formula	space group	functional	formation energy per atom [eV per atom]
monoclinic Ca$_2$Pt$_6$Si	C2/m	PBEsol	-0.81
orthorhombic PbZn$_3$Se$_3$Te	Imm2	HSE06	-0.60